First-principles data

Crystal & System & Method & Remark & Shortest H–Si distance between the molecule and an inhibitor (H in the molecule, Si in the inhibitor) [angstrom] & Precursor Hf height relative to the top of the undisturbed layer (highest heavy atom) [angstrom] & Total Bader charge of the adsorbed molecule [e] \\
\hline
a-Al$_2$O$_3$ with an OH site density of 7.2 sites/nm² & tetrakis(dimethylamido)hafnium adsorbed on a full inhibitor layer of bis(dimethylamino)dimethylsilane (bound by SiMe2(NMe2)2 + H* → SiC4H12N* + C2H7N; 1.8 per nm²), 1.11 nm² of surface per supercell & r2SCAN+rVV10 & one patch of a glass that a learned potential made; the slab has a lower form & 2.95 & 3.0 & 0.01 \\